{"formula": "bixbyite In2O3", "sg": "#206", "case": "N-Ti pair (N_O–Ti_In), charge +1, spin 1/2, on the In site with 6 O at a mean 2.19 Å, about C1 symmetry, nucleus: In with 5 O at 2.14 to 2.22 Å and 1 N at 2.21 Å, 2.21 Å from the atom with the most spin", "xc": "PBEsol on HSE06 geometries", "remark": "this charge is never the stable one; the isotropic part lacks core polarization", "¹¹⁵In isotropic hyperfine constant [MHz]": -148, "axial hyperfine parameter b for indium-115 (with A∥ = a + 2b) [MHz]": -0.80}
{"formula": "InP", "case": "substitutional Ga on the P site (Ga_P), charge 0, spin 1, about C3v symmetry, nucleus: In with 3 P at 2.54 to 2.57 Å and 1 Ga at 2.69 Å, 2.69 Å from the atom with the most spin, mean of 3 alike", "xc": "DD-PBE0 on HSE06 geometries", "remark": "the ground state is unsure; the isotropic part lacks core polarization", "¹¹⁵In isotropic hyperfine constant [MHz]": 266, "axial hyperfine parameter b for indium-115 (with A∥ = a + 2b) [MHz]": 42.9}
{"formula": "InGaZnO4", "sg": "P2/m", "case": "W on In's site next to Zn on Ga's site, Ga and Zn ordered in rows, charge 0, spin 1, on the In site with 6 O at a mean 2.19 Å, about Cs symmetry, nucleus: In with 6 O at 2.14 to 2.24 Å, 3.34 Å from the atom with the most spin, mean of 2 alike", "xc": "hybrid DFT (HSE06)", "remark": "sensitive to the k-mesh; the isotropic part lacks core polarization", "¹¹⁵In isotropic hyperfine constant [MHz]": 232, "axial hyperfine parameter b for indium-115 (with A∥ = a + 2b) [MHz]": 2.53}